Crystal	Symmetry	System	Method	Result
Rh5B2	C2/c	no spin	DFT-r2SCAN	ρ_calc 10.91 g/cm³; cohesive energy Ec 5.89 eV per atom; electronic DOS g(EF) 0.977 per eV per atom
Cu3GeO5	Pmma	-	DFT-r2SCAN	ρ_calc 5.07 g/cm³; energy above the lowest-energy combination of other phases 79 meV/atom; cohesive energy Ec 4.35 eV per atom